Calculated properties

Task: estimate the DFT-LDA result for Ce-substituted Pca2₁ Hf0.5Zr0.5O2, 12.5% of cation sites (lattice-matched to the polar phase's (111) plane under -2% biaxial strain, own minimum-energy orientation, cation disorder from a single Hf14Zr14Ce4O64 SQS) (remark: not checked against measurements).
Answer: energy referenced to the polar Pca21 film -0.3 meV per formula unit

Task: estimate the PBEsol on rescaled r2SCAN geometries result for an extra B atom in amorphous TiN (mean over cells, without zero-point energy) (remark: not checked against measurements; an unconverged hop may be higher; for H in metallic glasses such barriers are mostly above the measured ones; a learned potential made the glass).
Answer: permeation activation energy per atom, from α-rhombohedral B 2.13 eV

Task: estimate the HSE06 hybrid DFT result for O_P–H_i in cubic indium phosphide (space group F-43m) (charge +1, spin 1/2, about C3v symmetry, nucleus: O with 1 H at 0.99 Å and 3 In at 2.39 to 2.41 Å, part of the defect, 0.99 Å from the atom with the most spin) (remark: this charge is never the stable one).
Answer: a_iso(¹⁷O) -124 MHz, ¹⁷O anisotropic hfi parameter (A∥ − a)/2 -9.32 MHz, electric quadrupole interaction constant eQV_zz/h of O-17 -4.03 MHz, quadrupole asymmetry parameter 0.00, net spin within the atom's Voronoi cell 0.063 electrons and Ns↑ − Ns↓ in the atom's PAW sphere 0.013 electrons

Q: What does rev-vdW-DF2 give for the band of the symmetric Ru-C stretch of CH bonded to two C and Ru (mixed with the symmetric W-Ru stretch of Ru bonded to five C and four W; one mode per cell) at the reacting site after the step RuCp2 → Ru(C5H5)* + C5H5* on bare W(110) (1.1 nm² cell) (remark: not checked against measurements; the product may have lower forms)?
A: The infrared band strength per cell for out-of-plane polarisation is 0.2 km/mol.

Q: What does r2SCAN+rVV10 give for the reaction AsH3(g) → AsH2* + H* (dissociative adsorption; AsH2 goes to the Ga adatom and H to the N rest atom) at an adatom and the nearest rest atom (bare Ga and bare N) on 2×2 Ga adatom structure of clean GaN(000-1) (1.05 nm² simulation cell)?
A: The ZPE shift of the initial-state adsorption energy (before reaction) is 0.05 eV and the zero-point vibrational contribution to the energy of reaction, with the separated reactants as the zero of energy and the product as the final state is 0.16 eV.

Q: What does PBEsol on r2SCAN+rVV10 geometries give for a free-standing HfO2 slab (parent phase: polar orthorhombic Pca21, orientation: (111), cation layers: 2) (polar axis: c, surface substitution: one O by 2 F, substitutions per face: 4, cell area: 45 Å²) (remark: not checked against measurements; it may have no barrier to the lower form; only metastable)?
A: The electron potential energy in vacuum outside the positive polar surface minus that outside the negative one is -0.36 eV.

Q: What does r2SCAN meta-GGA give for an O atom (bonded to 3 In at 2.11 to 2.13 Å) in amorphous In-Zn-O with In:Zn = 2:1 (quenched sample no. 8, free of defects) (remark: such values missed their lab check; a learned potential made the glass)?
A: The ¹⁷O C_Q is 3.09 MHz and the η (EFG) is 0.80.

Q: What does r2SCAN on r2SCAN+rVV10 geometries give for an F atom (in ClF2; bonded to Cl) of reacted ClF3 (split into ClF2 (on O and Zn) and F (on Zn)) on bare w-ZnO(10-10) (surface concentration Γ = 0.75 nm⁻²) (remark: other products may be lower; less sure, as electrons probably drifted into a level that the hole pulls down)?
A: The final-state partial charge on F from Bader analysis, including the charge of the core hole is 0.04 e and the number of electrons gained by the adsorbate on core-hole formation from Bader analysis, which overestimates the charge transfer is 0.47.

Q: What does r2SCAN+rVV10 give for AlN(0001) with 8.0 × 10¹⁴ HF/cm² adsorbed on an initial termination of 75% Al–OH and 25% Al–H2O (in-plane supercell area: 1.00 nm2) (remark: a rebuilt layer, which a real surface needn't reach; from a provisional projection; the polar slab has an unscreened field; the starting surface has a lower form)?
A: The mean ICOHP per F-Al bond, added F with 1 Al neighbors is -6.89 eV and the avg. F-Al bond order from ICOBI, added F on 1 Al is 0.52.

Task: estimate the PBEsol ΔSCF on r2SCAN+rVV10 geometries result for an F atom (bonded to Si of the surface; accepting an H bond from F) of reacted F2 (split into F (on Si) and HF (with H from the slab, with no bond to the surface)) on 4H-SiC(0001), with one H on each top Si atom (coverage 1.02 per nm²) (remark: not checked against measurements; other products may be lower).
Answer: F 1s binding energy minus that of F bonded to F in gaseous F2 -5.51 eV

Q: What does rev-vdW-DF2 give for solid Fe(C5H3BrI)(C5H5) (C5H3BrI has SMILES Brc1c[cH-]cc1I) (molecular crystal, space group P212121, 4 formula units per primitive cell)?
A: The mass per unit volume is 2.519 g/cc, the shortest lattice parameter is 9.665 Å, the intermediate lattice parameter is 10.281 Å, the maximum cell length is 10.371 Å and the lowest zone-center optical phonon frequency is 28 cm-1.

Q: What does LAK on r2SCAN geometries give for an O atom (bonded to 4 Zn; 3.17 Å from the defect) at an O vacancy with one H 2.2 Å away (charge -1; as H on metal; the missing O was bonded to 1 In and 3 Zn; the metals nearest to the vacant site are Zn at 1.6 Å, In at 1.9 Å, Zn at 2.1 Å, Zn at 2.2 Å and Zn at 3.2 Å) in amorphous In-Zn-O with In:Zn = 1:3 (remark: such values missed their lab check; a learned potential made the glass; the structure isn't a minimum in HSE06; it may ionize in a larger cell; metals trap two of the electrons, and in HSE06 such forms are almost never as stable as charge +1)?
A: The ¹⁷O C_Q is 2.91 MHz.

Task: estimate the r2SCAN meta-GGA result for the Al_Zr defect in HZO (HfZrO4) (space group Pc) (μ_tot(q = 0) = 1 μB, μ_tot(q = -1) = 0 μB) (remark: the same atoms are lower as another defect; such barriers missed their lab check, and real ones can be far lower).
Answer: classical activation energy for electron capture at charge 0, from the CC diagram 1.32 eV

Q: What does binary-encounter-Bethe (BEB) theory on G0W0 levels//ωB97X-D3(BJ) give for gaseous CF3CH2CHF2 (name: 1,1,1,3,3-pentafluoropropane) (remark: this method missed its lab check)?
A: The total electron-impact ionization cross section at the peak is 11.4 Å².

Q: What does r2SCAN meta-GGA give for the B_N defect in h-boron nitride (μ_tot(q = 0) = 0 μB, μ_tot(q = -1) = 1 μB) (remark: such barriers missed their lab check, and real ones can be far lower)?
A: The classical activation energy for electron capture at charge 0, from the CC diagram is 2.46 eV and the Marcus electron-capture barrier, q = 0 is 1.83 eV.

Q: What does HSE06-D3(BJ) on r2SCAN+rVV10 geometries give for a single N2 molecule on a pristine free-standing InSe monolayer (at the transition state for permeation) (remark: bonds of the sheet break open)?
A: The computed Γ-point band gap (64-atom sheet supercell) is 1.77 eV.

Q: What does r2SCAN+rVV10 give for the reaction (O)2GaMe* + H2O → (O)2Ga(OH)* + CH4 (co-reactant's ligand exchange; following O-H* + GaMe3 → O-GaMe2* + CH4 and then O-H* + O-GaMe2* → (O)2GaMe* + CH4; the grafted Ga is bonded to two O of the surface) on amorphous SiO2 with 4.1 OH per nm² (1.45 nm² cell) (remark: one patch of a glass that a learned potential made)?
A: The position of the slab's highest filled level on the vacuum scale following the reaction and release of any volatile product is -8.06 eV, the slab LUMO energy relative to vacuum after the reaction step (any gaseous product removed) is -2.20 eV and the Δμz per cell (z outward, surface after the step minus surface before, any gaseous product removed) is -0.32 e Å.

Task: estimate the r2SCAN+rVV10 result for H at the coherent interface of Cu(111) with two sheets of h-BN (one solute atom per 0.66 nm², matched at 1:1 surface cells, rotated by 0°, BN strained by 0.7% and 0.7%) (remark: the same calculation in r2SCAN missed its lab check; an idealized interface, with no sites tried inside the BN; may not be fully relaxed).
Answer: change in ideal work of separation per segregant atom, Rice-Wang thermodynamic model, segregant on the Cu fracture surface (negative if embrittling) -0.13 eV and solute-induced change in work of separation, with the solute on the Cu side after fracture -0.03 J/m2

Q: What does B3LYP-D4/C-PCM with no outer waters give for the monoanion [Cu(C4H4O5)(H2O)3]⁻ in water solution (roughly seesaw, singlet, ligand bound by 1 carboxyl O, protonated at alcohol O; ligand, in any protonation state: L-malate)?
A: The highest normal-mode frequency (harmonic) is 3822 cm-1.

Task: estimate the DD-PBE0 + transition-state theory with r2SCAN prefactors result for interstitial H in amorphous Ga-Zn oxide (Ga:Zn = 5:1) (174-atom sample no. 4) (remark: a learned potential made the glass; the activation energy is too high, to judge by measurements).
Answer: log₁₀(D₀ / cm² s⁻¹) for charge state +1, 100–400 °C -1.0

Task: estimate the ωB97M-V/SMD//B3LYP-D4 result for the intermediate in the aqueous cleavage of the Si-O bond of Si(C6H5)(OH)2-OSiH3 (a cluster model of a low-k film or a silane's monolayer) by OH⁻ (3 further explicit waters, etchant at 1 mol/L, associative path; at this point: adduct).
Answer: Wiberg bond index of the Si–O bond to the leaving group 0.51, intrinsic atomic orbital (IAO) charge on the Si center 1.77 e and intrinsic atomic orbital (IAO) charge of the departing oxygen -1.04 e

Q: What does PBE0-D3(BJ)/SMD//B3LYP-D4 give for the aqueous cleavage of the Si-O bond of Si(CH3)2-O in the ring Si(CH3)2O(SiH2O) (a cluster model of a low-k organosilicate) by acid hydrolysis with H3O⁺ (3 added explicit waters, c(etchant) = 1 mol/L, direct no-adduct path instead of the lowest path located) (remark: this method missed its lab check; probably too high, as the hydronium must stay beside the bond)?
A: The Gibbs free energy barrier at 25 °C (largest rise from the reactants or any preceding minimum) is 55.1 kJ/mol.

Task: estimate the B3LYP-D4/C-PCM result for the first intermediate in the aqueous cleavage of the Si-O bond of SiF3-OHf(OH)3 (a cluster model of a silicate of Hf) by F⁻ (3 further explicit waters, etchant at 1 mol/L, associative path; at this point: adduct).
Answer: Si(central)–O(leaving) bond length 1.613 Å

Q: What does r2SCAN+rVV10 give for Co_Ti at the coincidence-site interface between C54 TiSi2(001) and bilayer graphene (substituting on the most compressed Ti site, one solute atom per 0.59 nm², matched at 1:4 surface cells, rotated by 0.1°, graphene strained by -2.8% and -3.4%, with a the shortest axis and c the longest) (remark: not checked against measurements; an idealized interface, with no sites tried inside the graphene)?
A: The segregation energy relative to a substitutional site in bulk TiSi2 (negative = favorable segregation) is -0.16 eV.